DFT results

compound  symmetry  functional  remark  highest-frequency Γ mode without LO–TO splitting [1/cm]
Ni<sub>7</sub>Cu<sub>2</sub>  P-31m, #162  SevenNet-l3i5 (machine-learned potential)  without LO-TO splitting  269